Simulation summary

Within r²SCAN ΔSCF, a Ti atom (bonded to 5 N at 1.99 to 2.16 Å and 1 F at 2.25 Å; bonded to the added F; in the electrode's outer plane against the amorphous HfO2) at F on O's site (2.1 Å into the amorphous HfO2 from the electrode's outer plane) in a stack of amorphous HfO2 and amorphous SiO2 between TiN(001) electrodes with 1.7 more O per nm² (remark: atoms' shifts narrowly missed their lab check; one small model of the interface; the stack has a lower, rebuilt form) is found to have a Fermi-level-referenced Ti 2p3/2 binding energy (calibrated with one measured line) of 455.21 eV and a Ti 2p CLS vs. the average BE in the defect-free electrode interior of 0.08 eV.

A surface Ti atom (bonded to 5 O, and to C of the adsorbate; 0.8 Å below the adsorbate-free surface's top heavy atom) beside intact adsorbed CO on bare anatase TiO2(101) (coverage 0.86 per nm²) was studied in HSE06 ΔSCF on r²SCAN+rVV10 geometries (remark: its calibration, in a metal, may not carry over; less sure for a transition metal in a compound), where its BE(Ti 2p3/2) relative to E$_{vac}$ of the surface prior to adsorption (single-line experimental calibration) equals 463.63 eV.

A surface Ti atom (bonded to 5 N, and to F of the adsorbate; 0.1 Å above the adsorbate-free surface's top heavy atom) beside reacted CF (split into C (on N and Ti) and F (on Ti)) on bare TiN(100) (coverage 0.86 per nm²) was studied in r²SCAN ΔSCF on r²SCAN+rVV10 geometries (remark: its lab check passed, but had no case like this; its calibration, in a metal, may not carry over; other products may be lower), where its Ti 2p3/2 core-level binding energy relative to E$_F$ (calibrated against one experimental peak) equals 455.61 eV.

A surface Ti atom (bonded to 2 H and 9 Ti, and to C and N of the adsorbate; 0.3 Å above the adsorbate-free surface's top heavy atom; one of 2 alike) beside reacted SiMe3(NHSiMe3) (split into C6H12NSi2 (on Ti) and 7 × H (on Ti)) on clean Ti(0001) surface (adsorption density 0.84 nm⁻²) was studied in RPBE ΔSCF on r²SCAN+rVV10 geometries (remark: its lab check passed, but had no case like this; other products may be lower), where its Ti 2p3/2 core-level binding energy relative to E$_F$ (calibrated against one experimental peak) equals 454.11 eV and its binding energy offset of the titanium 2p3/2 photoemission peak from the substrate's own peak equals 0.37 eV.

Within RPBE ΔSCF on r²SCAN+rVV10 geometries, a Ti atom (in Cl2Ti; bonded to 2 Cl, and to 4 Co of the surface) of the adsorbed product of the step TiCl3* → TiCl2* + Cl* (earlier: TiCl4 dissociates at its bond to Cl) on bare Co(0001) (coverage 1.19 per nm²) (remark: its lab check passed, but had no case like this; its calibration, in a metal, may not carry over; the product may have lower forms; about the mean of a spin-split line; less sure for a transition metal in a compound) is found to have a Ti 2p3/2 core-level binding energy relative to E$_F$ (calibrated against one experimental peak) of 454.20 eV.

A surface Ti atom (bonded to 7 Si, and to O of the adsorbate; 0.1 Å below the adsorbate-free surface's top heavy atom) beside reacted W(CO)6 (split into C6O5W (on Si and Ti) and O (on Si and Ti)) on bare TiSi$_2$ (001) substrate (C54 phase) (adsorption density 0.64 nm⁻²) was studied in r²SCAN ΔSCF on r²SCAN+rVV10 geometries (remark: its lab check passed, but had no case like this; the thin slab distorts; the surface is metastable, as it has a lower form; its calibration, in a metal, may not carry over; other products may be lower), where its Ti 2p3/2 core-level binding energy relative to E$_F$ (calibrated against one experimental peak) equals 453.83 eV.

Within LAK ΔSCF on r²SCAN geometries, a Ti atom (bonded to 5 N at 2.06 to 2.15 Å and 1 O at 2.15 Å; bonded to the added O; 2.2 Å into the electrode from the electrode's outer plane) at interstitial O (2.3 Å into the electrode from the electrode's outer plane) in a stack of sandwich of non-crystalline ZrO$_2$ between TiN(001) slabs (oxygen content raised by 5.2 atoms per nm²) (remark: atoms' shifts narrowly missed their lab check; one small model of the interface; includes a wider rearrangement of the stack; atoms move off their sites) is found to have a Fermi-level-referenced Ti 2p3/2 binding energy (calibrated with one measured line) of 455.25 eV and a Ti 2p CLS vs. the average BE in the defect-free electrode interior of 0.28 eV.